According to PBEsol ΔSCF on r2SCAN+rVV10 geometries, an F atom (in F4Mo; bonded to Mo, and to Si of the surface) of reacted MoF6 (split into F3Mo (on N) and 3 × F (on Si)) on bare β-Si3N4(0001) (coverage 0.67 per nm²) (remark: not checked against measurements; the surface is metastable, as it has a lower form; other products may be lower) has a F 1s binding energy shift relative to F bonded to Mo in gas-phase MoF$_{6}$ of -0.55 eV.

At the r2SCAN on r2SCAN+rVV10 geometries level, a C atom (in C6O5W; bonded to W, and to N of the surface) of reacted W(CO)6 (split into C6O5W (on Al and N) and O (on Al)) on bare AlN(10-10) (coverage 1.08 per nm²) (remark: other products may be lower) shows a C Bader charge (ground state) of 0.64 e.

According to GGA-PBEsol, an ordered alloy with Os substituting for 1 of 16 Ru atoms in Ru (P6$_{3}$/mmc) (cell formula Ru$_{15}$Os, SG P-6m2, charge 0, tensile axis [0001], other σ$_{ij}$ = 0) (remark: not checked against measurements; earlier instabilities weren't tested; the pure host has one before its peak; too small to tell from the k-mesh's error) has an ideal tensile strength change (σ$_{alloy}$ − σ$_{host}$)/σ$_{host}$ of -1.5 %.

At the harmonic transition-state theory on optB88-vdW//rev-vdW-DF2 level, the reaction Ni(NO)* → Ni* + NO* on Ni/Si-terminated NiSi(010) (axes b < a < c) (remark: the same calculation in rev-vdW-DF2 missed its lab check on barriers) shows a lg(k$_{fwd}$/s⁻¹) at 200 °C of 8.1, a lg(k$_{fwd}$/s⁻¹) at 300 °C of 8.9, a lg(k$_{fwd}$/s⁻¹) at 400 °C of 9.5 and a log10 of the reverse reaction rate per site in s⁻¹ at unit coverages and 300 °C of 4.5.